formula; symmetry; case; functional; remark; result
NH₂/NH-terminated β-Si₃N₄(0001) (6.0 and 6.0 nm⁻², respectively); -; "reaction N-H* + N-Ta(NH2)4* → (N)2Ta(NH2)3* + NH3 (condensation; following N-H* + TaCl5 → N-TaCl4* + HCl and then N-TaCl4* + NH3 → N-TaCl3(NH2)* + HCl and then N-TaCl3(NH2)* + NH3 → N-TaCl2(NH2)2* + HCl and then N-TaCl2(NH2)2* + NH3 → N-TaCl(NH2)3* + HCl and then N-TaCl(NH2)3* + NH3 → N-Ta(NH2)4* + HCl; the grafted Ta is bonded to one NH of the surface), 1.50 nm² supercell"; RPBE//r2SCAN+rVV10; "not checked against measurements; may be largely strain"; "activation barrier 1.52 eV; reverse barrier (from the adsorbed products) 0.59 eV"
HfZrO4; P-1; interstitial Cr, an ordered alloy, in the growth that favours it most, with chemical potentials relative to the elements of 0 eV for Cr; r2SCAN with HSE06 band edges; "a lower state may be missing; the defect may not keep this charge in a larger cell; an unsure finite-size correction; not checked against measurements"; formation energy with Fermi level at valence band top (charge +6) -7.81 eV
adsorbate-free Co(0001); -; N atom (bonded to 3 Co of the surface) of adsorbed atomic N, at a coverage of 1.19/nm²; r2SCAN on r2SCAN+rVV10 geometries; -; "Bader charge of N (ground state) -0.94 e; Bader charge of N (with the core hole, counting its charge) -1.01 e; local spin moment of N (ground state) 0.09 μB; local spin moment of N (with the core hole) 0.24 μB; adsorbate's gain of Bader electrons with the core hole (which overstates the charge transfer) 1.07"
β-ZrF₄ (1̄11) surface; -; reaction Zr(Me2amd)3* + F* → Zr vacancy + ZrF(Me2amd)3(g) (Me2amd = N,N'-dimethylacetamidinate) at a top Zr atom (originally bonded to 6 F), 1.80 nm² surface cell; RPBE//r2SCAN+rVV10; not checked against measurements; desorption energy of the etch product -0.60 eV
As solute at the Σ17 (530)[001] symmetrical tilt GB in bcc Mo; -; solute concentration at the boundary of 1 atom/0.87 nm²; RPBE; the same calculation in r2SCAN missed its lab check; segregation energy from a substitutional site in bulk Mo (negative if bound) (most stable site) -0.91 eV
corundum (Al₂O₃); -; Ni at an interstitial site, electrically neutral; PBEsol; -; "distance from Ni to O (the nearest O) 1.83 Å; stretching force constant between Ni and O (the nearest O) 15.9 eV/Å²; distance from Ni to O (the 2nd nearest O) 1.84 Å; stretching force constant between Ni and O (the 2nd nearest O) 15.0 eV/Å²; distance from Ni to Al (the nearest Al) 2.16 Å; stretching force constant between Ni and Al (the nearest Al) 10.6 eV/Å²"
h-BN; P63/mmc; Al on B's site next to N on B's site, at the measured lattice, charge -1, spin 1/2, about C1 symmetry, nucleus: N with 2 B at 1.41 Å and 1 Al at 1.80 Å, 3.4 Å from the atom with the most spin; HSE06; "this charge is never the stable one; a lower, rearranged state exists"; "isotropic ¹⁴N hyperfine coupling a 11.3 MHz; axial ¹⁴N hyperfine coupling b (A∥ = a + 2b) 2.58 MHz; quadrupole coupling eQVzz/h of ¹⁴N -2.57 MHz; field-gradient asymmetry η 0.14; net spin on the atom (in its Voronoi cell) 0.049 electrons; net s spin on the atom (in its PAW sphere) 0.004 electrons"
gaseous Hf(OiPr); -; name: isopropoxohafnium; G0W0@ωB97X-D3(BJ)//ωB97X-D3(BJ); not checked against measurements; "binding energy of occupied level 7 (counted from the highest, with levels of like energy grouped) 14.1 eV; binding energy of occupied level 8 (counted from the highest, with levels of like energy grouped) 15.1 eV; binding energy of occupied level 9 (counted from the highest, with levels of like energy grouped) 15.7 eV; binding energy of occupied level 10 (counted from the highest, with levels of like energy grouped) 16.6 eV; binding energy of occupied level 11 (counted from the highest, with levels of like energy grouped) 19.6 eV; binding energy of occupied level 12 (counted from the highest, with levels of like energy grouped) 22.7 eV"